## (110)-oriented Ti3Cu2Ga surface (P4/mmm), 7.9 Å film
HSE12s results
calculated bandgap: 0.00 eV